Computed values

Compound & Space group & System & expt. & Theory & E$_{vac}$ − E$_{F}$ [eV] \\
\hline
Ca$_{6}$Cu$_{2}$Sn$_{7}$(201) slab & C2/m & outermost layer Sn, subsurface Ca & - & r2SCAN meta-GGA & 3.4 \\
LiDySn & P63mc & (10-11) surface, ending in half a plane of Li over Sn & - & r2SCAN meta-GGA & 3.4 \\
CrRh2Te4 & C2/m & (001) surface, ending in Te over Cr & - & r2SCAN meta-GGA & 5.1 \\
Laves phase U$_{2}$Fe$_{3}$Ge(10$\bar{1}$0) slab & P6$_{3}$/mmc & outermost layer 2 Ge, subsurface 2 Fe & - & r2SCAN meta-GGA & 4.7 \\
BaMg$_{2}$Ge$_{2}$(101) slab & I4/mmm & outermost layer Mg, subsurface Ge & - & r2SCAN meta-GGA & 3.8 \\
CaPd$_{2}$P$_{2}$(001) slab & I4/mmm & outermost layer a half-occupied layer of P, subsurface Ca & - & r2SCAN meta-GGA & 3.6 \\
PuS(0001) slab & R$\bar{3}$m & outermost layer S, subsurface Pu & - & r2SCAN meta-GGA & 5.6 \\
57R-SiC(01$\bar{1}$2) slab & - & outermost layer SiC (out of Si$_{4}$C$_{4}$), subsurface a half-occupied layer of Si$_{4}$C$_{4}$, Si$_{3}$C$_{3}$ (out of Si$_{4}$C$_{4}$), Si$_{2}$C$_{2}$ (out of Si$_{3}$C$_{3}$) and Si$_{4}$C$_{4}$ & SiC (4H, P63mc): work function = 4.5 eV & r2SCAN meta-GGA & 4.8 \\
ScTe(10$\bar{1}$0) slab & P6$_{3}$/mmc & outermost layer Te (out of Sc$_{2}$Te), subsurface 2 Sc (out of Sc$_{2}$Te) and 2 Te & - & r2SCAN meta-GGA & 3.5 \\
TiTa$_{5}$C$_{4}$(001) slab & C2/m & outermost layer Ta, subsurface Ta and C & - & r2SCAN meta-GGA & 3.9 \\
TiCuGe$_{2}$(001) slab & P4/nmm & outermost layer 2 Ge, subsurface Ti & - & r2SCAN meta-GGA & 4.9 \\
ZrV$_{6}$P$_{4}$(20$\bar{2}$1) slab & P$\bar{6}$m2 & outermost layer P, subsurface 2 P & - & r2SCAN meta-GGA & 4.4 \\
Nb9PdAs7 & P-6 & (11-20) surface, ending in 2 Nb over As & - & r2SCAN meta-GGA & 4.2 \\
CaMg$_{2}$Ag$_{2}$Sn$_{2}$(10$\bar{1}$1) slab & R$\bar{3}$m & outermost layer a half-occupied layer of Sn, subsurface Mg & - & r2SCAN meta-GGA & 3.8 \\
Hf4C3N & R-3m & (10-11) surface, ending in half a plane of Hf over C, Hf, C, Hf and C & - & r2SCAN meta-GGA & 4.0 \\
Zr$_{5}$AlPb$_{3}$(0001) slab & P6$_{3}$/mcm & outermost layer Zr$_{3}$Pb$_{3}$, subsurface Zr$_{2}$Al & - & r2SCAN meta-GGA & 4.0 \\